## [Ge(C2H3O2)(OH)3(H2O)](aq), trigonal bipyramidal, singlet, ligand bound by 1 carboxyl O; ligand, in any protonation state: acetate
B3LYP-D4/C-PCM with no outer waters results
Ge–O(carboxyl) bond length: 1.924 Å
minimum germanium–oxygen bond length to an OH ligand: 1.776 Å
d_max(Ge–OH): 1.786 Å
Ge–O(water) bond distance: 2.101 Å